{"compound": "AgMg2InTe4", "space_group": "I-42m, no. 121", "system": "neutral In monovacancy, μ_In at the In-rich limit", "method": "r²SCAN", "formation energy [eV]": 3.5}
{"compound": "Ga8As7P", "space_group": "F-43m, no. 216", "system": "neutral Ga monovacancy, μ_Ga at the Ga-rich limit", "method": "r²SCAN", "formation energy [eV]": 3.7}
{"compound": "Al2GeS", "space_group": "I-42d, no. 122", "system": "neutral S monovacancy, μ_S at the S-rich limit", "method": "r²SCAN", "formation energy [eV]": 4.3}
{"compound": "SrCa3Pt", "space_group": "Cmmm, no. 65", "system": "neutral Ca monovacancy, μ_Ca at the Ca-rich limit", "method": "r²SCAN", "formation energy [eV]": 0.6}
{"compound": "wurtzite MgSe", "space_group": "P63mc", "system": "neutral Se vacancy, Se-rich", "method": "HSE06", "formation energy [eV]": 4.4}
{"compound": "Dy3Rh2Ga9", "space_group": "Immm, no. 71", "system": "neutral Ga monovacancy, μ_Ga at the Ga-rich limit", "method": "r²SCAN", "formation energy [eV]": 1.4}
{"compound": "La2CuTe4", "space_group": "P21, no. 4", "system": "neutral Cu monovacancy, μ_Cu at the Cu-rich limit", "method": "r2SCAN+rVV10", "formation energy [eV]": -0.1}
{"compound": "LiBiSi2O6", "space_group": "C2/c, no. 15", "system": "neutral Si monovacancy, μ_Si at the Si-rich limit", "method": "r²SCAN", "formation energy [eV]": 11.4}
{"compound": "AlRu2O6", "space_group": "P42/mnm, no. 136", "system": "neutral O monovacancy, μ_O at the O-rich limit", "method": "r²SCAN", "formation energy [eV]": 3.3}
{"compound": "Mg4Ga2N", "space_group": "I41/amd, no. 141", "system": "neutral N monovacancy, μ_N at the N-rich limit", "method": "r²SCAN", "formation energy [eV]": 2.7}
{"compound": "LaCr4N4", "space_group": "I4/m, no. 87", "system": "neutral N monovacancy, μ_N at the N-rich limit", "method": "r2SCAN+rVV10", "formation energy [eV]": 2.5}
{"compound": "Sr2In3Al", "space_group": "P3m1, no. 156", "system": "neutral In monovacancy, μ_In at the In-rich limit", "method": "r²SCAN", "formation energy [eV]": 1.8}
{"compound": "BaTi2O5", "space_group": "C2", "system": "neutral Ti vacancy, Ti-rich", "method": "r²SCAN", "formation energy [eV]": 12.5}
{"compound": "NaPd3S4", "space_group": "Pm-3n, no. 223", "system": "neutral S monovacancy, μ_S at the S-rich limit", "method": "r²SCAN", "formation energy [eV]": 1.3}
{"compound": "Ga2AlAsTe3", "space_group": "Cm, no. 8", "system": "neutral Al monovacancy, μ_Al at the Al-rich limit", "method": "r²SCAN", "formation energy [eV]": 1.8}
{"compound": "Ca3PtBi2", "space_group": "Pnma, no. 62", "system": "neutral Ca monovacancy, μ_Ca at the Ca-rich limit", "method": "r²SCAN", "formation energy [eV]": 2.5}
{"compound": "Tm2Si2O7", "space_group": "C2/m", "system": "neutral O vacancy, O-rich", "method": "r²SCAN", "formation energy [eV]": 6.0}
{"compound": "BaYCuFeO5", "space_group": "P4mm, no. 99", "system": "neutral O monovacancy, μ_O at the O-rich limit", "method": "r²SCAN", "formation energy [eV]": 2.8}
{"compound": "AgZn2InTe4", "space_group": "I-4, no. 82", "system": "neutral Te monovacancy, μ_Te at the Te-rich limit", "method": "r2SCAN+rVV10", "formation energy [eV]": 2.5}
{"compound": "SrNiIr", "space_group": "Imma", "system": "neutral Ni vacancy, Ni-rich", "method": "r²SCAN", "formation energy [eV]": 0.8}
{"compound": "LiPtIn", "space_group": "P-6m2, no. 187", "system": "neutral Pt monovacancy, μ_Pt at the Pt-rich limit", "method": "r²SCAN", "formation energy [eV]": 1.6}
{"compound": "luberoite (Pt5Se4)", "system": "neutral Se monovacancy, μ_Se at the Se-rich limit", "method": "r²SCAN", "formation energy [eV]": 2.5}
{"compound": "LuHfN2", "space_group": "R-3m, no. 166", "system": "neutral N monovacancy, μ_N at the N-rich limit", "method": "r²SCAN", "formation energy [eV]": 4.5}
{"compound": "Cu2CdSnTe3Se", "space_group": "Cm", "system": "neutral Se vacancy, Se-rich", "method": "r2SCAN+rVV10", "formation energy [eV]": 2.1}